Computed values

With DFT-HSE06, we obtain for a magnesium atom occupying a hafnium lattice site complexed with a sulfur atom occupying an oxygen lattice site in monoclinic hafnium dioxide (#14) (charge -1, spin 1/2, on the O site with 3 Hf at a mean 2.08 Å, about C1 symmetry, nucleus: Mg with 4 O at 1.95 to 2.21 Å and 1 S at 2.36 Å, part of the defect, 2.36 Å from the atom with the most spin) (remark: this charge is never the stable one) a ²⁵Mg nuclear quadrupole coupling constant of -8.08 MHz, an asymmetry of the EFG tensor of 0.39, a spin density integrated over the atom's Voronoi cell of 0.009 electrons, an atomic p spin population ρ_p (PAW sphere) of 0.001 electrons and an atomic d spin population ρ_d (PAW sphere) of 0.001 electrons.

With LC-ωPBE-D3(BJ)/SMD//B3LYP-D4, we obtain for the aqueous oxidation of the Si-B bond of Si(OH)3-BH3⁻ (a cluster model of boron-doped silicon) by H2O2 (3 further explicit waters, etchant at 1 mol/L, an alternative to the lowest path found, multistep oxidation) (remark: this method missed its lab check) a free energy of activation ΔG_act (25 °C, max. rise from reactants or any prior minimum) of 170.9 kJ/mol.

Calculations on O on C's site next to Ti on Si's site in 4H-SiC (P63mc) (4H polytype, charge -1, spin 1/2, on the hexagonal site of C and the quasi-cubic site of Si, about Cs symmetry, nucleus: Ti with 1 O at 2.04 Å, 3 C at 2.07 to 2.30 Å and 1 Si at 2.61 Å, part of the defect and with the most spin) with DFT-HSE06 (remark: transition-metal guests' couplings missed their lab check; much of the isotropic part may be the PAW potential's error; the orbital term is left out, and may be large) yield a principal value of A(⁴⁷Ti) with the smallest magnitude of 9.50 MHz, a principal value of A(⁴⁷Ti) with the second-largest magnitude of 12.4 MHz, a largest-magnitude principal value of the ⁴⁷Ti hyperfine tensor of 48.3 MHz and a core spin-polarisation contribution to the ⁴⁷Ti Fermi contact term of 47.8 MHz.

Calculations on the boron interstitial in zirconium(III) nitride (#225) (most stable site, B takes a site of N and pushes that atom out, B next to 1 N, host N displaced off the lattice sites) with DFT-r2SCAN yield a minimum B-N distance of 1.47 Å and a B–vacancy distance (vacancy on the nearest ideal N site) of 0.07 Å.